Computed values

At the rev-vdW-DF2 level, the bond-breaking step CF₂* → CF* + F* on carbon-precovered ruthenium (0001), 3.9 C nm⁻² (periodic surface cell of 1.02 square nanometres) (remark: the search may have missed a lower arrangement of the layer) shows a transition-state F–C bond length for the bond being broken of 1.84 Å, a ν‡ (magnitude of the imaginary frequency, fixed slab) of 287 1/cm, a q_Bader(ads) at the TS of -0.64 e and a zero-point vibrational energy correction to the forward reaction barrier of -0.03 eV.